[r2SCAN+rVV10 shifted to the HSE06 gap] C16H12Br2CuN2O2 (P-1): photon energy at which the direct absorption coefficient reaches 1 μm⁻¹ = 3.22 eV, calculated blueshift of the absorption onset from the bandgap = 0.44 eV, photon energy at which the direct absorption coefficient reaches 10 μm⁻¹ = 3.59 eV, α at 589 nm (direct transitions only) = 0.00 per μm, maximum theoretical PV efficiency for a 0.5-micrometer-thick absorber (direct absorption only) = 3.3 %
[r2SCAN shifted to the HSE06 gap] rhombohedral RbEuO2 (R-3m, #166): photon energy at which the direct absorption coefficient reaches 1 μm⁻¹ = 3.63 eV, calculated blueshift of the absorption onset from the bandgap = 0.45 eV, photon energy at which the direct absorption coefficient reaches 10 μm⁻¹ = 3.87 eV, α at 589 nm (direct transitions only) = 0.00 per μm, maximum theoretical PV efficiency for a 0.5-micrometer-thick absorber (direct absorption only) = 0.6 %
[r2SCAN shifted to the HSE06 gap] orthorhombic AgIn(SeO3)2 (Pnma, #62): photon energy at which the direct absorption coefficient reaches 1 μm⁻¹ = 5.12 eV, calculated blueshift of the absorption onset from the bandgap = 0.42 eV, photon energy at which the direct absorption coefficient reaches 10 μm⁻¹ = 5.59 eV, α at 589 nm (direct transitions only) = 0.00 per μm, maximum theoretical PV efficiency for a 0.5-micrometer-thick absorber (direct absorption only) = 0.0 %
[r2SCAN shifted to the HSE06 gap] gamma-CuMoO4: photon energy at which the direct absorption coefficient reaches 1 μm⁻¹ = 3.43 eV, calculated blueshift of the absorption onset from the bandgap = 0.03 eV, photon energy at which the direct absorption coefficient reaches 10 μm⁻¹ = 3.84 eV, α at 589 nm (direct transitions only) = 0.00 per μm, maximum theoretical PV efficiency for a 0.5-micrometer-thick absorber (direct absorption only) = 1.5 %
[r2SCAN+U+rVV10 shifted to the HSE06 gap] monoclinic LiTl2TiCl6 (C2/m, #12): photon energy at which the direct absorption coefficient reaches 1 μm⁻¹ = 3.43 eV, calculated blueshift of the absorption onset from the bandgap = 0.76 eV, photon energy at which the direct absorption coefficient reaches 10 μm⁻¹ = 4.66 eV, α at 589 nm (direct transitions only) = 0.00 per μm, maximum theoretical PV efficiency for a 0.5-micrometer-thick absorber (direct absorption only) = 0.7 %
[r2SCAN+rVV10 shifted to the HSE06 gap] rhombohedral FrRbI2 (R-3m, #166): photon energy at which the direct absorption coefficient reaches 1 μm⁻¹ = 4.72 eV, calculated blueshift of the absorption onset from the bandgap = 0.02 eV, photon energy at which the direct absorption coefficient reaches 10 μm⁻¹ = 5.48 eV, α at 589 nm (direct transitions only) = 0.00 per μm, maximum theoretical PV efficiency for a 0.5-micrometer-thick absorber (direct absorption only) = 0.0 %
[r2SCAN+U shifted to the HSE06 gap] orthorhombic CaNi2Fe(PO4)3 (Imma, #74): photon energy at which the direct absorption coefficient reaches 1 μm⁻¹ = 3.51 eV, calculated blueshift of the absorption onset from the bandgap = 0.09 eV, photon energy at which the direct absorption coefficient reaches 10 μm⁻¹ = 3.84 eV, α at 589 nm (direct transitions only) = 0.00 per μm, maximum theoretical PV efficiency for a 0.5-micrometer-thick absorber (direct absorption only) = 1.3 %
[r2SCAN shifted to the HSE06 gap] monoclinic Rb3LaPm2O6 (C2/m, #12) (remark: 4f levels left out): photon energy at which the direct absorption coefficient reaches 1 μm⁻¹ = 4.92 eV, calculated blueshift of the absorption onset from the bandgap = 0.06 eV, photon energy at which the direct absorption coefficient reaches 10 μm⁻¹ = 5.38 eV, α at 589 nm (direct transitions only) = 0.00 per μm, maximum theoretical PV efficiency for a 0.5-micrometer-thick absorber (direct absorption only) = 0.0 %
[r2SCAN shifted to the HSE06 gap] trigonal AgCuAlF6 (P-31c, #163): photon energy at which the direct absorption coefficient reaches 1 μm⁻¹ = 3.30 eV, calculated blueshift of the absorption onset from the bandgap = 0.05 eV, photon energy at which the direct absorption coefficient reaches 10 μm⁻¹ = 3.44 eV, α at 589 nm (direct transitions only) = 0.00 per μm, maximum theoretical PV efficiency for a 0.5-micrometer-thick absorber (direct absorption only) = 2.1 %
[r2SCAN shifted to the HSE06 gap] orthorhombic AlBO3 (Pnma, #62): photon energy at which the direct absorption coefficient reaches 1 μm⁻¹ = 8.05 eV, calculated blueshift of the absorption onset from the bandgap = 0.44 eV, photon energy at which the direct absorption coefficient reaches 10 μm⁻¹ = 8.63 eV, α at 589 nm (direct transitions only) = 0.00 per μm, maximum theoretical PV efficiency for a 0.5-micrometer-thick absorber (direct absorption only) = 0.0 %
[r2SCAN shifted to the HSE06 gap] rhombohedral Ga4B6O15 (R3, #146): photon energy at which the direct absorption coefficient reaches 1 μm⁻¹ = 6.97 eV, calculated blueshift of the absorption onset from the bandgap = 0.35 eV, photon energy at which the direct absorption coefficient reaches 10 μm⁻¹ = 8.12 eV, α at 589 nm (direct transitions only) = 0.00 per μm, maximum theoretical PV efficiency for a 0.5-micrometer-thick absorber (direct absorption only) = 0.0 %
[r2SCAN shifted to the HSE06 gap] trigonal La3Ga2AlO9 (P-3m1, #164): photon energy at which the direct absorption coefficient reaches 1 μm⁻¹ = 5.56 eV, calculated blueshift of the absorption onset from the bandgap = 0.80 eV, photon energy at which the direct absorption coefficient reaches 10 μm⁻¹ = 5.63 eV, α at 589 nm (direct transitions only) = 0.00 per μm, maximum theoretical PV efficiency for a 0.5-micrometer-thick absorber (direct absorption only) = 0.0 %
[r2SCAN shifted to the HSE06 gap] monoclinic YbP5O14 (C2/c, #15): photon energy at which the direct absorption coefficient reaches 1 μm⁻¹ = 5.09 eV, calculated blueshift of the absorption onset from the bandgap = 0.08 eV, photon energy at which the direct absorption coefficient reaches 10 μm⁻¹ = 11.49 eV, α at 589 nm (direct transitions only) = 0.00 per μm, maximum theoretical PV efficiency for a 0.5-micrometer-thick absorber (direct absorption only) = 0.0 %
[r2SCAN+rVV10 shifted to the HSE06 gap] monoclinic C12H8O4Pb (C2/c, #15): photon energy at which the direct absorption coefficient reaches 1 μm⁻¹ = 2.81 eV, calculated blueshift of the absorption onset from the bandgap = 0.07 eV, photon energy at which the direct absorption coefficient reaches 10 μm⁻¹ = 3.01 eV, α at 589 nm (direct transitions only) = 0.00 per μm, maximum theoretical PV efficiency for a 0.5-micrometer-thick absorber (direct absorption only) = 6.6 %
[r2SCAN+U shifted to the HSE06 gap] orthorhombic Li5CrCl8 (Cmmm, #65): photon energy at which the direct absorption coefficient reaches 1 μm⁻¹ = 4.35 eV, calculated blueshift of the absorption onset from the bandgap = 0.16 eV, photon energy at which the direct absorption coefficient reaches 10 μm⁻¹ = 4.59 eV, α at 589 nm (direct transitions only) = 0.00 per μm, maximum theoretical PV efficiency for a 0.5-micrometer-thick absorber (direct absorption only) = 0.0 %
[r2SCAN shifted to the HSE06 gap] triclinic Gd2(C2O4)(HPO3)2·4H2O (P-1, #2): photon energy at which the direct absorption coefficient reaches 1 μm⁻¹ = 5.67 eV, calculated blueshift of the absorption onset from the bandgap = 0.05 eV, photon energy at which the direct absorption coefficient reaches 10 μm⁻¹ = 6.42 eV, α at 589 nm (direct transitions only) = 0.00 per μm, maximum theoretical PV efficiency for a 0.5-micrometer-thick absorber (direct absorption only) = 0.0 %
[r2SCAN shifted to the HSE06 gap] SrPaO2N (I4/mcm): photon energy at which the direct absorption coefficient reaches 1 μm⁻¹ = 4.42 eV, calculated blueshift of the absorption onset from the bandgap = 0.93 eV, photon energy at which the direct absorption coefficient reaches 10 μm⁻¹ = 5.36 eV, α at 589 nm (direct transitions only) = 0.00 per μm, maximum theoretical PV efficiency for a 0.5-micrometer-thick absorber (direct absorption only) = 0.0 %
[r2SCAN+rVV10 shifted to the HSE06 gap] Cd[B(OH)4]2·2H2O (P2/c): photon energy at which the direct absorption coefficient reaches 1 μm⁻¹ = 6.83 eV, calculated blueshift of the absorption onset from the bandgap = 0.33 eV, photon energy at which the direct absorption coefficient reaches 10 μm⁻¹ = 7.57 eV, α at 589 nm (direct transitions only) = 0.00 per μm, maximum theoretical PV efficiency for a 0.5-micrometer-thick absorber (direct absorption only) = 0.0 %
[r2SCAN shifted to the HSE06 gap] LaTa3O9 (Pnma): photon energy at which the direct absorption coefficient reaches 1 μm⁻¹ = 4.66 eV, calculated blueshift of the absorption onset from the bandgap = 0.33 eV, photon energy at which the direct absorption coefficient reaches 10 μm⁻¹ = 5.08 eV, α at 589 nm (direct transitions only) = 0.00 per μm, maximum theoretical PV efficiency for a 0.5-micrometer-thick absorber (direct absorption only) = 0.0 %
[r2SCAN+rVV10 shifted to the HSE06 gap] monoclinic C6H6O2S (P21/c, #14): photon energy at which the direct absorption coefficient reaches 1 μm⁻¹ = 3.10 eV, calculated blueshift of the absorption onset from the bandgap = 0.04 eV, photon energy at which the direct absorption coefficient reaches 10 μm⁻¹ = 3.22 eV, α at 589 nm (direct transitions only) = 0.00 per μm, maximum theoretical PV efficiency for a 0.5-micrometer-thick absorber (direct absorption only) = 3.4 %
[r2SCAN shifted to the HSE06 gap] orthorhombic SrMg2MnSe4 (Cmcm, #63): photon energy at which the direct absorption coefficient reaches 1 μm⁻¹ = 3.11 eV, calculated blueshift of the absorption onset from the bandgap = 0.34 eV, photon energy at which the direct absorption coefficient reaches 10 μm⁻¹ = 3.44 eV, α at 589 nm (direct transitions only) = 0.00 per μm, maximum theoretical PV efficiency for a 0.5-micrometer-thick absorber (direct absorption only) = 3.8 %
[r2SCAN shifted to the HSE06 gap] Ba3ZnO4 (R-3c): photon energy at which the direct absorption coefficient reaches 1 μm⁻¹ = 3.78 eV, calculated blueshift of the absorption onset from the bandgap = 0.30 eV, photon energy at which the direct absorption coefficient reaches 10 μm⁻¹ = 5.02 eV, α at 589 nm (direct transitions only) = 0.00 per μm, maximum theoretical PV efficiency for a 0.5-micrometer-thick absorber (direct absorption only) = 0.6 %
[r2SCAN+rVV10 shifted to the HSE06 gap] trigonal (CH3NH3)2AgInBr6 (P-3, #147): photon energy at which the direct absorption coefficient reaches 1 μm⁻¹ = 4.39 eV, calculated blueshift of the absorption onset from the bandgap = 0.96 eV, photon energy at which the direct absorption coefficient reaches 10 μm⁻¹ = 4.96 eV, α at 589 nm (direct transitions only) = 0.00 per μm, maximum theoretical PV efficiency for a 0.5-micrometer-thick absorber (direct absorption only) = 0.4 %
[r2SCAN shifted to the HSE06 gap] monoclinic Sr2BiSbO6 (P21/c, #14): photon energy at which the direct absorption coefficient reaches 1 μm⁻¹ = 3.98 eV, calculated blueshift of the absorption onset from the bandgap = 0.79 eV, photon energy at which the direct absorption coefficient reaches 10 μm⁻¹ = 4.06 eV, α at 589 nm (direct transitions only) = 0.00 per μm, maximum theoretical PV efficiency for a 0.5-micrometer-thick absorber (direct absorption only) = 0.0 %